DFT results

1. Sr2AlGaGe2 [Pmm2]: TPSS (remark: doubtful: it includes the strain energy of another functional's geometry) energy of mixing from SrAlGe and SrGaGe in the P-6m2 structure 0.807 meV/atom